Computed values

With hybrid DFT (HSE06), we obtain for In3Al4P4As3 (R3m) a lowest optical phonon at the zone centre (negative if imaginary) of 35.16 cm⁻¹.
With DFT (PBEsol), we obtain for Ti4AuCu (P4/mmm) (on the lattice of Ti4NiCu) a resistivity times mean free path, ρλ (along c) of 23.06 10⁻¹⁶ Ω m².
Calculations on LiO (P42/mmc) (in the AgO lattice) with DFT (LDA) yield a density of states within about 0.2 eV of the Fermi level of 1.228 states/eV per atom and a mean Fermi velocity of 2.312 10⁵ m/s.
Calculations on InGaN2 (R-3m) (-0.8% biaxial strain in the (10-10) plane) with DFT (PBEsol) yield a volume of 11 Å³ per atom.
With HSE12s, we obtain for TaNbV3 (Cm) (under an applied pressure of 6 GPa) a volume of 15 Å³ per atom.
Calculations on LiInRuH6 (P312) with DD-PBE0 yield a calculated band gap of 3.3 eV.
With DFT (r2SCAN), we obtain for hcp Au (P63/mmc) (remark: doubtful) a mean Fermi velocity of 14.00 10⁵ m/s.
Calculations on TaPdGe (P-62m) with DFT (r2SCAN) yield a density of states within about 0.2 eV of the Fermi level of 0.770 states/eV per atom.
With PET-OMAD-S (machine-learned potential), we obtain for Y6P3TeS2 (C2/m) (under +1.12% shear between [100] and [010]) an energy relative to the unstrained cell of 0.453 meV/atom and a shear stress of 0.584 GPa.
With DFT (PBEsol), we obtain for MnTl12 (Im-3) a magnetic moment of 0.3 μB per atom.
Calculations on ordered Cd0.5Zn0.5Te (R3m) with Stillinger-Weber (force field) yield a volume of 31 Å³ per atom.
Calculations on MgCrBr6 (R-3) with DFT (r2SCAN) yield a calculated band gap of 0.0 eV.